Formula  Symmetry  Method  Remark  Excess enthalpy over a mechanical mixture of P2/m ZrSn₃S₈ and P2/m ZrSn₃Te₈ [meV/atom]
ZrSn₃Te₄S₄  #10  r2SCAN+D3(BJ)  doubtful: it includes the strain energy of another functional's geometry  10.88